DFT results

Formula  Symmetry  Case  Functional  Remark  Result
o-hafnia  Pca2_1  (Ta_Hf–Sr_Hf) defect complex, charge -2, spin 1/2, about C1 symmetry, nucleus: Sr with 8 O at 2.27 to 3.05 Å, part of the defect, 3.7 Å from the atom with the most spin  r²SCAN on HSE06 geometries  the electron may be partly the host's own  Voronoi spin population of the atom 0.000 electrons
4H-silicon carbide  P6_3mc  (P_Si–B_C) defect complex, 4H polytype, charge +1, spin 1/2, on the quasi-cubic site of C and the quasi-cubic site of Si, about C1 symmetry, nucleus: Si with 3 C at 1.88 to 1.90 Å and 1 B at 1.95 Å, 1.95 Å from the atom with the most spin  hybrid DFT (HSE06)  -  Voronoi spin population of the atom 0.001 electrons; integrated s spin density inside the atomic PAW sphere -0.002 electrons; net p-electron spin within the atom's projector augmented-wave sphere -0.005 electrons; integrated d spin density inside the atomic PAW sphere 0.006 electrons